Calculated properties

Q: What does r2SCAN+rVV10 give for Rb3CuCl4 [Pmn21, no. 31]?
A: The mean Bader charge (Rb) is 0.86 e, the mean Bader charge (Cu) is 0.57 e and the mean Bader charge (Cl) is -0.78 e.

Q: What does r²SCAN give for YMg2Al [F-43m]?
A: The mean Bader charge (Y) is 1.07 e, the mean Bader charge (Mg) is 0.85 e and the mean Bader charge (Al) is -2.78 e.

Task: estimate the r²SCAN result for SrLa3Ni8 [R3m, no. 160].
Answer: mean Bader charge (Sr) 1.14 e, mean Bader charge (La) 1.14 e and mean Bader charge (Ni) -0.57 e

Q: What does r²SCAN give for Y3Ru4Si12 [Cmce, no. 64]?
A: The mean Bader charge (Y) is 1.74 e, the mean Bader charge (Ru) is -1.14 e and the mean Bader charge (Si) is -0.05 e.

Q: What does r²SCAN give for Ca8Rh2Pt [Cm, no. 8]?
A: The mean Bader charge (Ca) is 1.13 e, the mean Bader charge (Rh) is -3.16 e and the mean Bader charge (Pt) is -2.70 e.

Task: estimate the r²SCAN result for BaMgZn2Al [I-4m2, no. 119].
Answer: mean Bader charge (Ba) 1.17 e, mean Bader charge (Mg) 1.34 e, mean Bader charge (Zn) -1.21 e and mean Bader charge (Al) -0.08 e

Task: estimate the r²SCAN result for RaAm(CO3)2F [R-3m, no. 166].
Answer: mean Bader charge (Ra) 1.75 e, mean Bader charge (Am) 2.25 e, mean Bader charge (C) 2.36 e, mean Bader charge (O) -1.31 e and mean Bader charge (F) -0.83 e

Task: estimate the r²SCAN result for CaAu2Zn2 [P4/nmm, no. 129].
Answer: mean Bader charge (Ca) 1.48 e, mean Bader charge (Au) -1.01 e and mean Bader charge (Zn) 0.27 e

Q: What does r2SCAN+rVV10 give for Tl2HgReCl8 [P-1]?
A: The mean Bader charge (Tl) is 0.78 e, the mean Bader charge (Hg) is 0.88 e, the mean Bader charge (Re) is 1.82 e and the mean Bader charge (Cl) is -0.53 e.

Q: What does r²SCAN give for Hf4FeCo [I422, no. 97]?
A: The mean Bader charge (Hf) is 0.93 e, the mean Bader charge (Fe) is -1.81 e and the mean Bader charge (Co) is -1.90 e.

Q: What does r2SCAN+rVV10 give for LaCo [R-3m, no. 166]?
A: The mean Bader charge (La) is 0.82 e and the mean Bader charge (Co) is -0.82 e.

Q: What does r2SCAN+U give for RbKUCl6 [P-31c, no. 163]?
A: The mean Bader charge (Rb) is 0.90 e, the mean Bader charge (K) is 0.88 e, the mean Bader charge (U) is 2.45 e and the mean Bader charge (Cl) is -0.70 e.

Task: estimate the r²SCAN result for K7BaY2B15O30 [R32].
Answer: mean Bader charge (K) 0.88 e, mean Bader charge (Ba) 1.67 e, mean Bader charge (Y) 2.34 e, mean Bader charge (B) 2.41 e and mean Bader charge (O) -1.62 e

Q: What does r2SCAN+rVV10 give for Ca3Th2HfAs6 [C2/m, no. 12]?
A: The mean Bader charge (Ca) is 1.44 e, the mean Bader charge (Th) is 2.01 e, the mean Bader charge (Hf) is 1.91 e and the mean Bader charge (As) is -1.70 e.

Q: What does r²SCAN give for LaCu2InGe [P4/nmm, no. 129]?
A: The mean Bader charge (La) is 1.54 e, the mean Bader charge (Cu) is -0.38 e, the mean Bader charge (In) is -0.10 e and the mean Bader charge (Ge) is -0.68 e.

Q: What does r²SCAN give for V2MnRu5 [I4/mmm]?
A: The mean Bader charge (V) is 1.12 e, the mean Bader charge (Mn) is 0.48 e and the mean Bader charge (Ru) is -0.54 e.

Task: estimate the r²SCAN result for calcium scandium silicate [Ia-3d, no. 230].
Answer: mean Bader charge (Ca) 1.62 e, mean Bader charge (Sc) 2.15 e, mean Bader charge (Si) 3.30 e and mean Bader charge (O) -1.59 e

Q: What does r²SCAN give for WO3 [P4/nmm]?
A: The mean Bader charge (W) is 3.20 e and the mean Bader charge (O) is -1.07 e.

Q: What does r²SCAN give for Ho3Ga2 [I4/mcm, no. 140]?
A: The mean Bader charge (Ho) is 1.32 e and the mean Bader charge (Ga) is -1.98 e.

Task: estimate the r²SCAN result for Cs4RhO5 [I4].
Answer: mean Bader charge (Cs) 0.84 e, mean Bader charge (Rh) 1.83 e and mean Bader charge (O) -1.04 e

Task: estimate the r2SCAN+rVV10 result for CsDyBeSe3 [P21/m, no. 11].
Answer: mean Bader charge (Cs) 0.81 e, mean Bader charge (Dy) 1.88 e, mean Bader charge (Be) 1.63 e and mean Bader charge (Se) -1.44 e

Task: estimate the r²SCAN result for Nb3WMn8 [P3m1, no. 156].
Answer: mean Bader charge (Nb) 0.71 e, mean Bader charge (W) -0.38 e and mean Bader charge (Mn) -0.22 e

Task: estimate the r2SCAN+rVV10 result for RbTl2In3Br6 [C2/m].
Answer: mean Bader charge (Rb) 0.83 e, mean Bader charge (Tl) 0.66 e, mean Bader charge (In) 0.72 e and mean Bader charge (Br) -0.72 e

Q: What does r²SCAN give for AgPd2F6 [C2/m, no. 12]?
A: The mean Bader charge (Ag) is 1.20 e, the mean Bader charge (Pd) is 1.20 e and the mean Bader charge (F) is -0.60 e.

Q: What does r²SCAN give for Zr6ZnO [P-1]?
A: The mean Bader charge (Zr) is 0.49 e, the mean Bader charge (Zn) is -1.47 e and the mean Bader charge (O) is -1.49 e.

Task: estimate the r²SCAN result for LaAg7Al5 [Imm2, no. 44].
Answer: mean Bader charge (La) 1.48 e, mean Bader charge (Ag) -0.71 e and mean Bader charge (Al) 0.69 e

Task: estimate the r2SCAN+U result for MgMn5Ti(PO4)6 [P1].
Answer: mean Bader charge (Mg) 1.78 e, mean Bader charge (Mn) 1.76 e, mean Bader charge (Ti) 2.46 e, mean Bader charge (P) 3.89 e and mean Bader charge (O) -1.52 e

Task: estimate the r2SCAN+rVV10 result for C12H14CoN4O6S2 [P21/c, no. 14].
Answer: mean Bader charge (Co) 1.48 e, mean Bader charge (C) 0.34 e, mean Bader charge (O) -1.05 e, mean Bader charge (N) -1.09 e, mean Bader charge (H) 0.34 e and mean Bader charge (S) 0.13 e

Task: estimate the r2SCAN+rVV10 result for C14H18O2 [P-1, no. 2].
Answer: mean Bader charge (C) 0.12 e, mean Bader charge (H) 0.04 e and mean Bader charge (O) -1.21 e

Task: estimate the r²SCAN result for Ti3Ta2Rh [Cmmm, no. 65].
Answer: mean Bader charge (Ti) 1.08 e, mean Bader charge (Ta) -0.75 e and mean Bader charge (Rh) -1.75 e

Q: What does r2SCAN+rVV10 give for Tl2Cd3Cl8 [C2/m, no. 12]?
A: The mean Bader charge (Tl) is 0.78 e, the mean Bader charge (Cd) is 1.22 e and the mean Bader charge (Cl) is -0.65 e.

Task: estimate the r²SCAN result for Mg2(BO3)F [R-3c].
Answer: mean Bader charge (Mg) 1.76 e, mean Bader charge (B) 2.42 e, mean Bader charge (O) -1.68 e and mean Bader charge (F) -0.91 e